Calculated properties

## (101) α-cristobalite SiO$_2$ bearing 4.9 NH$_2$ groups per nm², etch step (*O)3Si(NH2) + H2O(g) → (*O)3Si(OH) + NH3(g) (H2O replacing NH2), 1.63 nm² cell
transition-state theory on HSE06-D3(BJ)//r²SCAN+rVV10 results
remark: r2SCAN+rVV10 missed its lab check on barriers; the surface is metastable, as it has a lower form
log10 of the reaction rate per free site in s⁻¹ from the gas phase at 1 Torr and 25 °C: -14.2
log10 of the reaction rate per free site in s⁻¹ from the gas phase at 1 Torr and 250 °C: -7.4
log10 of the reaction rate per free site in s⁻¹ from the gas phase at 1 Torr and 600 °C: -3.7
log₁₀[k(25 °C)/s⁻¹] for reaction from the adsorbed complex: -11.9
log₁₀[k(250 °C)/s⁻¹] for reaction from the adsorbed complex: -1.8
log₁₀[k(600 °C)/s⁻¹] for reaction from the adsorbed complex: 3.5